| crystal | theory | result |
|---|---|---|
| C2 adsorbed on Al-terminated D023-ZrAl3(110) | rev-vdW-DF2 | shortest bond from adsorbate C to surface Al 2.01 Å; shortest bond from adsorbate C to surface Zr 2.40 Å; C-C bond length within the adsorbate 1.32 Å |
| surface-bound C2 on aluminum-terminated Ni2Al3(10-11) | rev-vdW-DF2 | shortest bond from adsorbate C to surface Al 1.98 Å; C-C bond length within the adsorbate 1.33 Å |